Calculated properties

compound & symmetry & system & functional & remark & result \\
\hline
alpha-quartz SiO$_2$ & - & P$_{\mathrm{Si}}$-Va$_{\mathrm{O}}$, M$_{tot}$ = 1 μ_B at q = +2, M$_{tot}$ = 0 μ_B at q = +1, metastable state at q = +1 & HSE & such barriers missed their lab check, and real ones can be far lower & Marcus activation energy for electron capture by the defect in charge state +2 2.31 eV; ΔE$_b$ for hole capture, q = +1 (classical, from potential energy curves along the configuration coordinate) 0.00 eV; nonradiative hole capture barrier in the Marcus approximation, charge state +1 before capture 0.00 eV \\
gas-phase dissociation nBu → 1-C4H8 + H & - & parent molecule: butyl radical & CCSD(T)//ωB97X-D3(BJ) & not checked against measurements & bond dissociation energy D_0 1.39 eV \\
amorphous phase of In-Ga-Zn-O with 2:1:1 cation stoichiometry & - & Zn atom (bonded to 4 O; 3.68 Å from the defect) at an O vacancy holding two H (charge +2; as one H on metal and a hydroxyl; the missing O was bonded to 4 In; nearest metals In at 2.0 Å, In at 2.3 Å, In at 2.4 Å, In at 2.7 Å and In at 3.6 Å) & r²SCAN & such values missed their lab check; a learned potential made the glass & ⁶⁷Zn NMR quadrupolar coupling parameter C_Q -15.0 MHz; quadrupole asymmetry parameter η 0.83 \\
adsorbed TaBr$_5$ on Al-terminated Al$_3$Ta(110) carrying 7.2 pre-adsorbed Br per nm² & - & in-plane cell area 1.4 nm² & r²SCAN+rVV10//rev-vdW-DF2 & the same calculation in rev-vdW-DF2 missed its lab check on clean surfaces; the surface itself rearranges; may include a further rebuilding of the surface; it binds differently on the clean surface & E$_{ads}$ − E$_{ads}$(clean surface), positive if weaker 2.12 eV \\
unsupported 8-cation-layer Hf$_{0.5}$Zr$_{0.5}$O$_2$ (010) slab cleaved from the antipolar Pbca phase & - & indices based on a 10.0 × 5.2 × 5.1 Å unit cell, layered Hf/Zr ordering, bare surfaces & r²SCAN+rVV10 & this method missed its lab check & relative change in interlayer spacing from the bulk value for cation layers 1 and 2 (layer 1 at the face with the higher vacuum level) -3.9 %; relative change in interlayer spacing from the bulk value for cation layers 2 and 3 (layer 1 at the face with the higher vacuum level) 0.5 %; relative change in interlayer spacing from the bulk value for cation layers 3 and 4 (layer 1 at the face with the higher vacuum level) 0.1 %; relative change in interlayer spacing from the bulk value for cation layers 4 and 5 (layer 1 at the face with the higher vacuum level) 0.1 %; relative change in interlayer spacing from the bulk value for cation layers 5 and 6 (layer 1 at the face with the higher vacuum level) -0.2 %; relative change in interlayer spacing from the bulk value for cation layers 6 and 7 (layer 1 at the face with the higher vacuum level) 0.8 % \\
clean TiN(100) surface & - & N atom (bonded to 3 C, and to Ti of the surface) of intact adsorbed NMe3, adsorption density 0.86 nm⁻² & r²SCAN+rVV10 & - & internuclear distance of the nitrogen-carbon bond 1.47 Å; d(N–Ti_surf) 2.45 Å; height above the topmost non-hydrogen atom of the adsorbate-free surface 2.4 Å \\
CH4 adsorbed on β-Si3N4(0001) with 6.0 NH2 and 6.0 NH per nm² & - & coverage 0.67 per nm², intact & r²SCAN+rVV10 & - & d$_{min}$(H_ads···N_surf), nonbonded 2.87 Å; largest adsorption-induced change in C-H bond length 0.002 Å \\
gas-phase reaction N2H4 → NHNH + H2 & - & - & optB88-vdW//PBE0-D3(BJ) & not checked against measurements & reaction enthalpy Δ$_r$H at T = 298 K 92.4 kJ mol⁻¹ \\
hexagonal La2O3 & P-3m1 & vacancy of La, charge 0, spin 1/2, about C1 symmetry, nucleus: La with 7 O at 2.28 to 2.79 Å, 2.63 Å from the atom with the most spin & r²SCAN on HSE06 geometries & a lower, rearranged state exists; the state is in doubt; the isotropic part lacks core polarization & isotropic HFCC for lanthanum-139 -10.8 MHz; lanthanum-139 axial hyperfine parameter b (with A∥ = a + 2b) 0.56 MHz \\
HfCp(NMe2)3 adsorbed on bare Si0.5Ge0.5(100), with buckled dimers (p(2×2)) & - & coverage 0.82 per nm², reacted: split into HfC9H17N2 (on Ge) and C2H6N (on Si), 1 Hf-N bond opened & HSE06-D3//r²SCAN+rVV10 & the same calculation in r2SCAN+rVV10 missed its lab check; one random arrangement of the alloy; other products may be lower & adsorption energy of the reacted state relative to the gas-phase molecule (negative if exothermic) -3.03 eV \\
the reaction 1/2 [RhCl(PF3)2]2(g) + 1/6 SiH4(g) → Rh(s) + 2 PF3(g) + 1/6 SiCl2(g) + 2/3 HCl(g) & - & - & ωB97M-V with measured sublimation enthalpies & this method missed its lab check & ΔH(298 K) of reaction 0.54 eV \\
low-density a-InGaZnO$_4$ model with ρ = 5.24 g·cm⁻³ & - & O vacancy (charge +1; the missing O was bonded to 1 In, 1 Ga and 1 Zn; nearest metals In at 2.3 Å, Zn at 2.6 Å, Zn at 2.8 Å, Ga at 2.9 Å and In at 3.1 Å) & r²SCAN & not checked against measurements; a learned potential made the glass; it may ionize in a larger cell; this form is never the stable one in HSE06 & RMS field spread σ$_B$ of the whole In, Ga and H EPR hyperfine pattern about its center of gravity 542.1 mT; RMS field spread σ$_B$ of the whole In, Ga and H EPR hyperfine pattern about its center of gravity (largest single-nucleus contribution excluded) 25.2 mT; PR_spin (fraction of cell, ≈170 atoms) 0.035 \\